First-principles data

| Formula | System | Theory | Minimum Mg-N distance to the leaving ligand in the reactant [Å] | Longest magnesium-nitrogen distance to the departing ligand in the reactant [Å] | Total bond order to the leaving ligand (Wiberg-Mayer analysis) | Total Bader charge of the departing ligand in the reactant complex [e] | Vertical electronic dissociation energy (unrelaxed fragments) [kJ mol⁻¹] |
|---|---|---|---|---|---|---|---|
| gas-phase reaction Mg(Me-amd)2 → Mg(Me-amd) + Me-amd | Me-amd: N,N'-dimethylacetamidinato | PBE0-D3(BJ) | 2.049 | 2.053 | 0.37 | -0.86 | 443 |